compound & method & interatomic distance R(Ta-P) of the newly created bond in the first product [Å] & Mayer bond order of the new Ta-P bond in the first product & Hirshfeld partial charge on the Ta atom of the first product [e] & H–H bond distance (new bond, second product) [Å] & Mayer bond order of the newly formed hydrogen–hydrogen bond in the second product \\
\hline
gas-phase protolysis TaH3Cp2 + PH3 → TaH2(PH2)Cp2 + H2 & ωB97X-D3(BJ) & 2.56 & 1.05 & 0.29 & 0.76 & 1.00 \\